Simulation summary

Within r²SCAN, Na2ScTa2O8 (space group P4/mmm) is found to have a density of states within about 0.4 eV of the Fermi level of 0.332 states/eV per atom. AuInO (space group P4/mmm) was studied in SevenNet-l3i5 (machine-learned potential) (remark: doubtful: it relaxed to a cell whose proportions differ from the given one's by over 8%), where its elastic constant C11 equals 159.1 GPa, its elastic constant C12 equals 139.4 GPa, its elastic constant C13 equals 6.21 GPa, its elastic constant C33 equals 153.5 GPa and its elastic constant C44 equals 10.70 GPa. Al4P3Sb (space group R3m) (+2% uniaxial strain along [0001]) was studied in GFN1-xTB (tight binding), where its volume equals 22.4 Å³ per atom. ordered PbGe0.5Sn0.5 (space group Pmm2) was studied in PBE, where its density of states within about 0.2 eV of the Fermi level equals 0.281 states/eV per atom.